Computed values

compound  space group  theory  cell volume per atom [Å3/atom]
Ge$_{3}$SSe$_{5}$  P31m  rev-vdW-DF2  22.5
Ta$_{2}$SnSi$_{3}$C$_{6}$  P1  r2SCAN  12.8